{"compound": "gaseous HfFCl3⁺", "system": "doublet, cation of: trichlorofluorohafnium", "method": "ωB97X-D3(BJ)", "largest Cl–Hf–F bond angle [deg]": 117}